Crystal	Space group	Case	Theory	Result	observed
PtS	P42/mmc	-1.5% uniaxial strain along [100], other dimensions held	DFT-HSE06	computed lowest direct band-gap energy E_dir 1.801 eV; elastic strain energy 2.932 meV atom⁻¹; uniaxial stress (tension positive) -3.396 GPa	unstrained PtS (P42/mmc): band gap = 0.64 eV (thermal gap)
ZrO2	P42/nmc	-1% biaxial strain in the (100) plane	DFT-HSE06	computed lowest direct band-gap energy E_dir 5.767 eV	ZrO2 (tetragonal, P42/nmc): smallest direct gap = 5.87 eV (film, nanostructure, 5 nm layers in Al2O3 nanolaminate, Al2O3 absorption subtracted, optical transmission and reflection)
K₆O₂S	No. 162	3 GPa	PBEsol0	computed lowest direct band-gap energy E_dir 2.997 eV	-
NaBC	P-6m2	-	DFT-HSE06	computed lowest direct band-gap energy E_dir 1.807 eV	-